SnNi$_2$Pd$_4$Ge$_2$ (Pm) by GGA-PBEsol (remark: doubtful: the cell and its end members may not have kept one structure) => ΔH$_{mix}$ relative to Pd$_4$Ni$_2$Ge$_3$ (Amm2) and Pd$_4$Ni$_2$Sn$_3$ (Amm2) -10.32 meV per atom
Sn$_2$Ni$_2$Pd$_4$Ge (Pm) by r²SCAN (remark: doubtful: the cell and its end members may not have kept one structure) => ΔH$_{mix}$ relative to Pd$_4$Ni$_2$Ge$_3$ (Amm2) and Pd$_4$Ni$_2$Sn$_3$ (Amm2) 22.41 meV per atom